Formula	Symmetry	Case	Functional	Remark	Result
InKO2	Pna2_1, no. 33	-	r²SCAN	without LO-TO splitting	highest-frequency Γ mode without LO–TO splitting 651 cm⁻¹
Br2Cl4Cs2Se	I4/mmm, no. 139	(001) biaxial strain, ε = -3%	GGA-PBEsol	without LO-TO splitting	highest-frequency Γ mode without LO–TO splitting 264 cm⁻¹
NaLuBi2O6	R3	-	GGA-PBEsol	-	calculated minimum direct energy gap 0.778 eV
AcKTe2	R-3m, no. 166	-	HSE	-	V/N 41.7 A^3/atom
Mg2AgAlS4	I-42m	-	LDA	-	calculated electronic band gap 2.39 eV
Ag3Cd2	Immm, no. 71	uniaxially strained by -4.5% along [001]	HSE	-	lowest optical phonon frequency at Γ (imaginary shown as negative) 41.08 cm⁻¹
IrSe2	P42/mnm	-	WC	-	density of states N(E) averaged over approximately EF ± 0.2 eV 1.120 states/eV per atom
AuNb	Pmma, no. 51	-	r²SCAN	-	density of states N(E) averaged over approximately EF ± 0.2 eV 0.672 states/eV per atom; average vF 4.826 10⁵ m/s; direction-averaged Drude plasma frequency 5.290 eV; product of resistivity and electron mean free path, averaged over directions 9.739 10⁻¹⁶ Ω m²
Ru4RhAl5	P4/m	-	PET-OMAD-S (machine-learned potential)	-	G_Hill 103.9 GPa; polycrystalline Young's modulus (Hill) 266.0 GPa; C11 336.2 GPa; C12 121.8 GPa; C13 147.3 GPa; C33 311.9 GPa
MoRu4Co	R3	-	HSE	-	calculated electronic band gap 0.00 eV
ordered Sr2Zn0.5Cd0.5PAs	Pm, no. 6	-	MACE-MPA-0 (machine-learned potential)	-	heat of formation -0.88 eV atom⁻¹
rock-salt ZrN	Fm-3m	-	rVV10	without LO-TO splitting	highest-frequency Γ mode without LO–TO splitting 466 cm⁻¹
Au2GeS3	Cmc2_1, no. 36	-	GGA-PBEsol	-	bulk modulus B 13 GPa
O4Si3	Pbam, no. 55	-	AM05	-	V/N 10.1 A^3/atom
Mg2SnGeP4	I-4	-	LDA	doubtful: it includes the strain energy of another functional's geometry	heat of formation -0.30 eV atom⁻¹
MoWGe4	Cmmm	at 9 GPa	GGA-PBEsol	without LO-TO splitting	highest-frequency Γ mode without LO–TO splitting 288 cm⁻¹
AlCSnY2	P4/mmm, no. 123	-	GGA-PBEsol	-	density of states N(E) averaged over approximately EF ± 0.2 eV 0.484 states/eV per atom; G_Hill 52.75 GPa; polycrystalline Young's modulus (Hill) 133.7 GPa; C11 180.8 GPa; C12 38.48 GPa; C13 64.84 GPa
SrZnO2	R-3m	-	GGA-PBEsol	without LO-TO splitting	highest-frequency Γ mode without LO–TO splitting 468 cm⁻¹
ScIn2GaN4	C2/m	-	r²SCAN	without LO-TO splitting	highest-frequency Γ mode without LO–TO splitting 619 cm⁻¹
Al2GaGeLa2	P-6m2, no. 187	-	r²SCAN	-	density of states N(E) averaged over approximately EF ± 0.2 eV 0.402 states/eV per atom
Ag2AlBS4	I-4	-0.75% biaxial strain in the (001) plane	PBEsol0	-	calculated minimum direct energy gap 4.013 eV
ordered Cd0.5Hg0.5Te	Pmm2, no. 25	-	r2SCAN+rVV10	-	heat of formation -0.33 eV atom⁻¹
Cd2HfO6Sn	R3, no. 146	(0001) biaxial strain, ε = +1.5%	rev-vdW-DF2	-	calculated electronic band gap 1.85 eV
Ag5AuCu2	I4/mmm	-	MACE-MPA-0 (machine-learned potential)	-	lowest optical phonon frequency at Γ (imaginary shown as negative) 36.98 cm⁻¹